| Formula | Case | Method | Remark | Result |
|---|---|---|---|---|
| electron-induced dipolar dissociation of gaseous InF(NH₂)₂ into InF(NH₂)⁺ and NH₂⁻ | - | B2GP-PLYP-D3(BJ)//ωB97X-D3(BJ) | not checked against measurements | thermochemical reaction threshold ΔE(0 K) 10.06 eV |
| aluminum nitride | Mo_Al, lowest-energy configuration for each charge state | HSE | the spin is unsure; not checked against measurements | (-/0) charge transition level above the VBM 4.34 eV; pressure coefficient of ε(0/-1) − EV 24 meV/GPa; d[EC − ε(0/-1)]/dP 19 meV/GPa |